DFT results

Task: estimate the r2SCAN+rVV10 with HSE06 band edges result for a ZrS2(0001)/SrS2(001) heterostructure, lattice match 2.
Answer: valence offset (film less substrate) -0.110 eV and conduction offset (film less substrate) -0.814 eV

Q: What does r2SCAN+rVV10 with HSE06 band edges give for a ferroelectric orthorhombic HfO2(110)/Ba3MgNb2O9(11-20) heterostructure?
A: The valence offset (film less substrate) is -0.592 eV and the conduction offset (film less substrate) is 1.19 eV.

Q: What does r2SCAN+rVV10 with HSE06 band edges give for P-3m1 MgCl2(0001) on Pnma Bi2S3(100)?
A: The valence offset (film less substrate) is -2.84 eV and the conduction offset (film less substrate) is 2.54 eV.

Task: estimate the r2SCAN+rVV10 with HSE06 band edges result for P21/c Ag2SiS3(001) on Fd-3m Ge(100).
Answer: valence offset (film less substrate) -1.71 eV and conduction offset (film less substrate) 0.129 eV